| crystal | space group | method | remark | net magnetic moment μ [μB per atom] |
|---|---|---|---|---|
| Li<sub>4</sub>Ni<sub>3</sub>Mn<sub>3</sub>O<sub>12</sub> | P-1, no. 2 | r²SCAN+U | the magnetic order is undecided | 0.4 |
| MnPSe<sub>3</sub> (manganese phosphorus triselenide) | R-3, no. 148 | r²SCAN+rVV10 | - | 0.0 |
| In<sub>3</sub>VO<sub>6</sub> | Ia-3, no. 206 | r²SCAN+U | - | 0.0 |
| IrSn<sub>2</sub> | Fm-3m, no. 225 | r2SCAN meta-GGA | - | 0.0 |
| In<sub>3</sub>AlSb<sub>4</sub> | P-43m, no. 215 | r²SCAN+rVV10 | - | 0.0 |
| Ta<sub>6</sub>Fe<sub>16</sub>Ge<sub>7</sub> | Fm-3m, no. 225 | r2SCAN meta-GGA | - | 0.0 |
| LiAlTe2 | I-42d | r2SCAN meta-GGA | - | 0.0 |
| Hf2MnB2 | P4/mbm | r2SCAN meta-GGA | - | 0.0 |